Computed values

Calculations on NaCaSb [No. 129] with DFT-PBEsol yield an elastic constant C44 of 0.10 GPa.
With PET-MAD-S 1.6 (machine-learned potential), we obtain for YIn<sub>4</sub>N<sub>5</sub> [No. 166] an elastic constant C44 of 86.55 GPa, a Poisson's ratio (Hill average) of 0.265, a longitudinal speed of sound in a polycrystal of 6.261 km/s, a transverse speed of sound in a polycrystal of 3.539 km/s and an elastic Debye temperature of 499.2 K.
Calculations on ErHf [No. 187] with PET-OMat-S (machine-learned potential) yield an elastic constant C44 of 53.35 GPa, a Poisson's ratio (Hill average) of 0.190, a longitudinal speed of sound in a polycrystal of 3.507 km/s, a transverse speed of sound in a polycrystal of 2.170 km/s and an elastic Debye temperature of 241.2 K.
Calculations on PdCu<sub>2</sub>AuSn<sub>2</sub> [No. 107] with PET-OMat-S (machine-learned potential) yield an elastic constant C44 of 24.52 GPa, a Poisson's ratio (Hill average) of 0.380, a longitudinal speed of sound in a polycrystal of 3.492 km/s, a transverse speed of sound in a polycrystal of 1.534 km/s and an elastic Debye temperature of 196.9 K.
With SevenNet-0 (machine-learned potential), we obtain for EuPbTe<sub>2</sub> [No. 166] an elastic constant C44 of 28.26 GPa.
With PET-MAD-S 1.6 (machine-learned potential), we obtain for ScHfH<sub>4</sub> [No. 166] an elastic constant C44 of 54.19 GPa.
With PET-MAD-S 1.6+D3(BJ) (machine-learned potential), we obtain for ScAgF<sub>4</sub> [No. 166] an elastic constant C44 of 28.78 GPa, a Poisson's ratio (Hill average) of 0.356, a longitudinal speed of sound in a polycrystal of 5.064 km/s, a transverse speed of sound in a polycrystal of 2.397 km/s and an elastic Debye temperature of 343.1 K.
When MgSiO3 (enstatite, Pbca) is measured, the Poisson's ratio is 0.22. When MgSiO3 (perovskite, Pnma) is measured, the longitudinal speed of sound is 10.94 km/s (298 K) and the transverse speed of sound is 6.49 km/s (298 K, ultrasonic). When MgSiO3 (phase not stated) is measured, the Debye temperature is 710 K. Calculations on LiNbO3-type magnesium metasilicate with MACE-MPA-0 (machine-learned potential) yield an elastic constant C44 of 120.3 GPa, a Poisson's ratio (Hill average) of 0.243, a longitudinal speed of sound in a polycrystal of 10.12 km/s, a transverse speed of sound in a polycrystal of 5.893 km/s and an elastic Debye temperature of 948.0 K.
With MACE-MPA-0 (machine-learned potential), we obtain for PbRuO<sub>2</sub>S [No. 123] an elastic constant C44 of 14.85 GPa and a Poisson's ratio (Hill average) of 0.399.
With PET-MAD-S 1.6 (machine-learned potential), we obtain for hcp Fe [P63/mmc] an elastic constant C44 of 135.5 GPa.
Calculations on Pd<sub>4</sub>ZnPb [No. 187] with PET-OMat-S (machine-learned potential) yield an elastic constant C44 of 11.81 GPa, a Poisson's ratio (Hill average) of 0.420, a longitudinal speed of sound in a polycrystal of 3.657 km/s, a transverse speed of sound in a polycrystal of 1.359 km/s and an elastic Debye temperature of 179.3 K.
Calculations on HgMgSeTe [No. 160] with SevenNet-l3i5+D3(BJ) (machine-learned potential) yield an elastic constant C44 of 10.36 GPa, a Poisson's ratio (Hill average) of 0.372, a longitudinal speed of sound in a polycrystal of 3.146 km/s, a transverse speed of sound in a polycrystal of 1.421 km/s and an elastic Debye temperature of 151.8 K.